First-principles data

orthorhombic Co6RhRu (Pmm2) by MACE-MPA-0 (machine-learned potential) => bulk modulus 208 GPa
cubic CdIr2Sc (Fm-3m) by optB86b-vdW => bulk modulus 179 GPa
cubic HgFe4Ta (F-43m) by r2SCAN => bulk modulus 138 GPa
monoclinic AlGa5As2Sb4 (C2) by PET-MAD-S 1.6 (machine-learned potential) => bulk modulus 54 GPa
cubic Co2Rh (Fd-3m) by MACE-MPA-0 (machine-learned potential) => bulk modulus 231 GPa
cubic PtCoAs (F-43m) by PET-OMat-S (machine-learned potential) => bulk modulus 167 GPa
monoclinic CdSr2O2I2 (C2/m) by rVV10 => bulk modulus 38 GPa
B2 AlCo by SevenNet-0 (machine-learned potential) => bulk modulus 193 GPa [experiment: bulk modulus = 162 GPa (CsCl type)]